First-principles data

Crystal  System  Theory  Remark  Bader atomic charge of the W atom taking part in the reaction, at the transition state [e]  Bader atomic charge of the C atom taking part in the reaction, at the transition state [e]  Bader atomic charge of the H atom taking part in the reaction, at the transition state [e]
W (110), bare  reaction Hf(MeCp)2Me(OMe) → C14H19HfO* + H* (by C-H scission; Hf(MeCp)2Me(OMe) = methoxo(methyl)bis(methylcyclopentadienyl)hafnium) at a full inhibitor layer of (dimethylamino)trimethylsilane (bound by SiMe3(NMe2) → SiC5H14N* + ½ H2; 2.0 per nm²), supercell area of 1.48 nm²  r2SCAN+rVV10  the inhibitors move aside, over an unknown barrier  0.37  -0.59  -0.15